First-principles data

1. Co4AsP3S4 (Cm): r²SCAN mixing energy relative to CoPS and CoAsS in the Pmn21 structure 7.134 meV per atom